Computed values

We ran r2SCAN+DMFT at 600 K, paramagnetic on GdO₃Ti (Pnma) (double counting: following, kelvin: 600) and found that its paramagnet's largest lasting local moment along one axis by DMFT is 0.90 μB and its largest instantaneous local moment along one axis by DMFT is 1.31 μB. We ran r2SCAN+DMFT at 600 K, paramagnetic on CaCu₃Ti₄O₁₂ (calcium copper titanate) (Im3̄) (double counting: following, kelvin: 600) and found that its paramagnet's largest lasting local moment along one axis by DMFT is 0.81 μB and its largest instantaneous local moment along one axis by DMFT is 0.92 μB. When La₃O₆Ti (Cmc2₁) (double counting: following, kelvin: 600) is calculated with r2SCAN+DMFT at 600 K, paramagnetic, the paramagnet's largest lasting local moment along one axis by DMFT is 0.93 μB.